Calculated properties

crystal & space group & case & method & remark & result \\
\hline
ordered In0.5Al0.5Cl3 & C2, No. 5 & (001) plane strained biaxially by -0.5% & PET-MAD-S 1.6+D3(BJ) (machine-learned potential) & - & cell volume per atom 24 A^3/atom \\
ordered Ga0.25Al0.75As & Pmm2, No. 25 & - & vdW-DF2 & - & formation enthalpy -0.6 eV per atom \\
ordered Sc2S0.5Se1.5Te & R3m, No. 160 & - & r²SCAN+D3(BJ) & - & hole eff. mass (directional harmonic avg.) 0.474 m_0 \\
ordered Ga0.25Al0.75As0.75Sb0.25 & Cm, No. 8 & (100) plane strained biaxially by -0.5% & GFN1-xTB (tight binding) & - & E_strain 0.426 meV/atom; mean in-plane normal stress in the tension-positive convention -0.615 GPa \\
LuMoO4F & P-1 & - & r2SCAN meta-GGA & - & cell volume per atom 16 A^3/atom \\
Co2Sn3Pb & Fmm2 & at 8 GPa & DFT-LDA & without LO-TO splitting & maximum zone-center phonon frequency (no LO-TO splitting) 250 cm^-1 \\
IrRuMnNb & F-43m, No. 216 & (111) plane strained biaxially by +0.5% & PET-OMat-S (machine-learned potential) & - & E_strain 1.063 meV/atom; mean in-plane normal stress in the tension-positive convention 2.196 GPa \\
HfZnF6 & R-3, No. 148 & - & DFT (PBEsol) & - & me* 0.58 m_0 \\